{"formula": "In₂SeS", "sg": "P6₃mc", "case": "freestanding sheet, layer number N = 1", "xc": "HSE06@PBE", "remark": "doubtful", "conduction band minimum below the vacuum level [eV]": 4.28}
{"formula": "ThSiO₄ (thorium silicate)", "case": "slab cut parallel to the (110) plane, thickness of about 13 Å, with substitution of the outermost O by Se", "xc": "DFT (LDA)", "conduction band minimum below the vacuum level [eV]": 4.16}
{"formula": "Sn₂SeS₃", "sg": "P-3m1", "case": "freestanding sheet, 2L", "xc": "r2SCAN+D3(BJ)", "conduction band minimum below the vacuum level [eV]": 5.21}
{"formula": "Al₂TeSe", "case": "neutral Te antisite on the Se site (Te_Se) in a sheet, 36-atom supercell", "xc": "DFT-PBEsol", "remark": "doubtful", "conduction band minimum below the vacuum level [eV]": 3.71}
{"formula": "MgAs2O6", "sg": "P42/mnm", "case": "(100) surface, 6.7 Å film", "xc": "HSE06@PBE", "conduction band minimum below the vacuum level [eV]": 5.83}
{"formula": "hexagonal-diamond germanium", "sg": "P6₃/mmc", "case": "(10-10)-oriented surface, H-passivated thin film, t = 10.4 Å", "xc": "DFT-PBEsol", "conduction band minimum below the vacuum level [eV]": 3.62}
{"formula": "Si₅C₃Ge₂", "sg": "C2", "case": "(100)-oriented surface, 7.6 Å thick", "xc": "RPBE", "conduction band minimum below the vacuum level [eV]": 4.11}
{"formula": "ScGaAlN₃", "sg": "P3m1", "case": "(11-20)-oriented surface, 4.6 Å thick", "xc": "DFT-PBE", "conduction band minimum below the vacuum level [eV]": 3.63}